Simulation summary

Crystal & Symmetry & Case & Method & Surface energy [J/m²] \\
\hline
Cu2Ag7 & P-1, #2 & (010) face, 9.6 Å slab & MACE-MPA-0 (machine-learned potential) & 0.9 \\